formula & symmetry & system & method & remark & result \\
\hline
anatase TiO$_{2}$(001) with a terminal hydroxyl coverage of 4.7 OH/nm² & - & reaction O-Ti(NMe2)3* + O3 → O-Ti(NMe2)2(NMeCH2-OOOH)* (oxidant's insertion; following O-H* + Ti(NMe2)4 → O-Ti(NMe2)3* + HNMe2; the grafted Ti is bonded to one O of the surface), surface cell area 1.28 nm² & transition-state theory on r2SCAN+rVV10 & not checked against measurements; an electron probably moves on adsorption; one determinant describes ozone poorly; the starting surface has a lower form; the surface has already gained unpaired spins & log10 of the rate coefficient in s⁻¹ for crossing the barrier out of the adsorbed state at 100 °C 7.3; log10 of the rate coefficient in s⁻¹ for crossing the barrier out of the adsorbed state at 200 °C 8.4; log10 of the rate coefficient in s⁻¹ for crossing the barrier out of the adsorbed state at 300 °C 9.2; log10 of the rate coefficient in s⁻¹ for crossing the barrier out of the adsorbed state at 400 °C 9.8 \\
gaseous Pd(OH)(Me-amd) & - & name: (N,N'-dimethylacetamidinato)(hydroxo)palladium & ωB97X-D3(BJ) & - & Pd Hirshfeld charge 0.58 e; Hirshfeld charge on the OH ligand -0.41 e; Hirshfeld population analysis charge on the N,N'-dimethylacetamidinato ligand -0.17 e \\
tantalum(III) nitride (TaN) & P$\bar{6}$2m, #189 & ε-phase, [0001] tension, all other stress components relaxed & DFT (r2SCAN) & - & volume change at 1% tensile strain 0.6 %; volume change at 2.5% tensile strain 1.4 %; volume change at 5% tensile strain 2.9 %; volume change at 7.5% tensile strain 4.3 %; volume change at 10% tensile strain 5.6 %; volume change at 12.5% tensile strain 7.1 % \\
amorphous In-Zn-O with In:Zn = 1:3 & - & Zn atom (neighbours O at 1.94, 1.98 and 2.00 Å; H at 1.64 Å; nearest metal Zn at 2.74 Å; 1.64 Å from the defect) at an O vacancy holding one H (charge -1; as H on metal; the missing O was bonded to 2 In and 2 Zn; nearest metals Zn at 1.9 Å, In at 1.9 Å, Zn at 2.1 Å, In at 2.4 Å and Zn at 2.7 Å) & HSE06 ΔSCF on r2SCAN geometries & not checked against measurements; a learned potential made the glass; it may ionize in a larger cell; metals trap two of the electrons, and in HSE06 such forms are almost never as stable as charge +1; without the cell's charged background, about 0.2 eV higher per unit of positive charge & Zn 2p core-level binding energy shift relative to the Zn average in the defect-free film -0.26 eV \\